Calculated properties

Crystal & Case & Functional & Remark & Barrier height for polarization switching [meV per formula unit] \\
\hline
Pca2₁ Hf$_{0.5}$Zr$_{0.5}$O$_2$ with 6.25% Ge on the cation sites & (111) film, ε$_{xx}$ = ε$_{yy}$ = +1%, single SQS cell (Hf$_{15}$Zr$_{15}$Ge$_2$O$_{64}$), lowest unconstrained switching pathway found, 32 f.u. switched & r2SCAN+rVV10 & not checked against measurements; the saddle is unconfirmed & 14.8 \\